Computed values

clean cubic TaN(100) in a distorted geometry, O atom (bonded to H and C, and to Ta of the surface) of intact adsorbed HCOOH, coverage 0.65 per nm²
functional: r²SCAN on r²SCAN+rVV10 geometries
remark: the thin slab distorts; the surface is metastable, as it has a lower form; at best metastable, as a reacted form is lower
ground-state QTAIM charge of O: -1.17 e
O Bader charge (core-hole state, incl. hole charge): -0.85 e
core-hole-induced increase in the adsorbate's Bader electron count (overestimates CT): 0.59

cleavage of the Y–O bond by HCl in water for the Y(OH)F(H2O)-OY(OH)2(H2O) cluster model of Y2O3, 3 further explicit waters, etchant at 1 mol/L, its parts already together, an alternative to the lowest path found, a path on which the metal first binds the new group
functional: ωB97M-V/SMD//B3LYP-D4
remark: this method missed its lab check; the metal has fewer neighbors than in many solids, so may react far more easily than its film; the metal may hold too few waters; ωB97M-V's barriers on metals are below measured ones; forms with a further bridge, which can be much lower, were left out
maximum Gibbs energy rise from the reactants or any minimum to a later transition state at 25 °C: 54.7 kJ mol⁻¹